DFT results

Formula & Case & Functional & Remark & Result \\
\hline
polar orthorhombic (Pca21) ZrO2 with Sr on 6.25% of the cation sites and Mo on 6.25% of the cation sites & stress-free, one quasi-random Zr28Sr2Mo2O64 cell, uniform polarization reversal with oxygen crossing the cation planes, through Pbcm & DFT-r2SCAN & not checked against measurements & E_reversed − E_initial (dopants fixed in place) 2.7 meV per formula unit; P_s = ΔP/2 along the c axis 78.8 μC cm⁻² \\
wurtzite GaN with Sb on 16.7% of the cation sites & stress-free, one quasi-random Ga40Sb8N48 cell, uniform polarization reversal through the layered hexagonal structure & DFT-PBEsol & not checked against measurements; an electronic state is unsure; a structure has almost no gap, so the k-mesh may be too coarse & E_reversed − E_initial (dopants fixed in place) 9.8 meV per formula unit \\
(Ca, Hf)-codoped w-Al0.67Sc0.33N with Ca on 8.33% and Hf on 8.33% of cation sites & zero stress, one Al24Sc16Hf4Ca4N48 SQS supercell, coherent switching path through the planar layered-hexagonal structure & DFT (LDA) & not checked against measurements & E_reversed − E_initial (dopants fixed in place) 7.5 meV per formula unit; P_s = ΔP/2 along the c axis 64.7 μC cm⁻² \\
HfO2:(Sc,H) in the polar Pca2₁ phase, 3.12% cation-site Sc and 1.56% anion-site H & stress-free cell, one SQS of composition Hf31ScO63H, uniform +P to -P reversal, polar ↔ spacer layers & DFT-PBEsol & not checked against measurements & E_reversed − E_initial (dopants fixed in place) 8.7 meV per formula unit; P_s = ΔP/2 along the c axis 53.5 μC cm⁻² \\
polar orthorhombic Pca21 phase of HfO2 codoped with nitrogen on 1.56% and fluorine on 1.56% of the anion sites & uniform switching with interconversion of polar and spacer layers, Hf32O62NF supercell, no external stress & r²SCAN+rVV10 & not checked against measurements & E_reversed − E_initial (dopants fixed in place) 26.1 meV per formula unit; P_s = ΔP/2 along the c axis 53.0 μC cm⁻² \\
Pca2₁ Hf0.5Zr0.5O2 with Al on 12.5% and W on 6.25% of the cation sites & stress-free cell, one SQS of composition Hf13Zr13Al4W2O64, uniform +P to -P reversal, polar ↔ spacer layers & r²SCAN+rVV10 & not checked against measurements & E_reversed − E_initial (dopants fixed in place) -23.5 meV per formula unit; P_s = ΔP/2 along the c axis 35.7 μC cm⁻² \\
HfO2:(Y,H) in the polar Pca2₁ phase, 3.12% cation-site Y and 1.56% anion-site H & stress-free cell, one SQS of composition Hf31YO63H, uniform +P to -P reversal, polar ↔ spacer layers & DFT-r2SCAN & not checked against measurements & E_reversed − E_initial (dopants fixed in place) 10.7 meV per formula unit; P_s = ΔP/2 along the c axis 50.6 μC cm⁻² \\
Hf0.75Zr0.25O2 (polar orthorhombic Pca2₁) doped with Sr on 3.12% of the cation sublattice and charge-balanced by vacancies on 1.56% of O sites & stress-free cell, one SQS of composition Hf23Zr8SrO63, uniform +P to -P reversal, polar ↔ spacer layers & DFT-r2SCAN & not checked against measurements & E_reversed − E_initial (dopants fixed in place) 19.5 meV per formula unit; P_s = ΔP/2 along the c axis 47.1 μC cm⁻² \\